Calculated properties

SrCo3O(PO4)3 (P2_1/m, No. 11) was studied in r2SCAN+U, where its incompressibility equals 95 GPa. Within HSE06, Fr2GeTe3O12 (R-3m, No. 166) is found to have a computed energy gap of 2.20 eV. Within r²SCAN, V9Fe3Ga4 (Pm, No. 6) is found to have a computed energy gap of 0.00 eV. Within r²SCAN, Ba5Ca (Cmmm, No. 65) is found to have a worst-axis resistivity scaling figure of merit ρ0 × λ of 83.5 ×10⁻¹⁶ Ω m² and a charge-current spin polarization Pj of -11 %. Within r²SCAN, Ti8MnSn2 (Immm) is found to have a nearest-neighbour bond length d(Ti–Mn) of 2.31 Å, a nearest-neighbour Ti–Ti distance of 2.78 Å and a nearest-neighbour bond length d(Ti–Sn) of 2.90 Å. Sr2NiRhIn4 (Amm2, No. 38) was studied in r²SCAN, where its incompressibility equals 53 GPa. Within r²SCAN, the 99Ru Mössbauer spectrum of Hf3Ru4Sb (R-3m) is found to have an average Mössbauer isomer shift (IS) referenced to ruthenium metal of -0.37 mm/s. Ni3In2Sn (P6/mmm, No. 191) was studied in r²SCAN, where its incompressibility equals 122 GPa. Ca2AuZn2P3 (P6_3/mmc, No. 194) was studied in r²SCAN, where its Im ε_inter at ħω = 0.5 eV equals 4.7, its Im ε_inter at ħω = 0.75 eV equals 1.8, its Im ε_inter at ħω = 1 eV equals 2.2, its Im ε_inter at ħω = 1.25 eV equals 2.2, its Im ε_inter at ħω = 1.5 eV equals 2.0 and its Im ε_inter at ħω = 2 eV equals 2.3. Ca2Pt4SnSb3 (P-4m2) was studied in r²SCAN, where its cell volume per atom equals 22.5 Å3/atom. Cs2OsO4 (Cmcm) was studied in r2SCAN+rVV10, where its splitting between the top valence band and the next same-spin band equals 0.01 eV. Within r²SCAN, EuPdAt4O12 (C2) is found to have a worst-axis resistivity scaling figure of merit ρ0 × λ of 329 ×10⁻¹⁶ Ω m² and a charge-current spin polarization Pj of -39 %. Within r2SCAN with spin–orbit coupling, K2NaBP2 (C2/m) is found to have a magnitude of the valence-band spin splitting of 0.00 meV, an α (VB spin splitting) of 0.00 eV Å, a conduction band spin-splitting energy of 0.00 meV and a spin-splitting parameter α of the conduction band of 0.00 eV Å. Cs2KAlCl6 (Fm-3m, No. 225) was studied in r2SCAN+rVV10 shifted to the HSE06 gap, where its refractive index in the long-wavelength limit equals 1.67, its high-frequency dielectric constant equals 2.79, its index of refraction at 589 nm equals 1.69, its Abbe number Vd equals 51, its energy at which direct absorption first reaches 1 per micrometre equals 6.65 eV and its computed blueshift of the absorption onset from the bandgap equals 0.43 eV. Bi3As (Pmm2) was studied in r2SCAN+rVV10, where its optical dielectric constant (real part, 633 nm) equals -7.5 and its imaginary permittivity ε″ at 633 nm equals 42. K3Ag2Cl6 (I4/mmm) was studied in r2SCAN+rVV10, where its DOS at the Fermi level equals 0.12 per eV per atom.